DFT results

Within HSE06 hybrid DFT, wurtzite Zn0.67Mg0.33O with La on 4.17% of the cation sites and compensating vacancies on 2.08% of the cation sites (stress-free, one quasi-random Zn29Mg16La2O48 cell, single domain) (remark: not checked against measurements) is found to have a piezoelectric constant e33 of 1.45 C/m², a piezoelectric constant e31 of -0.44 C/m², a piezoelectric constant e15 of -0.37 C/m² and a piezoelectric constant e31,f of a clamped film of -1.20 C/m².
polar orthorhombic (Pca21) HfO2 with Al on 12.5% of the cation sites and W on 6.25% of the cation sites (stress-free, one quasi-random Hf26Al4W2O64 cell, single domain, axis 1 the long one and 3 along the polarization as counted from fluorite) was studied in GGA-PBEsol (remark: not checked against measurements), where its piezoelectric constant e33 equals -2.02 C/m², its piezoelectric constant e31 equals -3.28 C/m², its piezoelectric constant e32 equals -2.17 C/m², its piezoelectric constant e15 equals -0.62 C/m² and its piezoelectric constant e24 equals 0.61 C/m².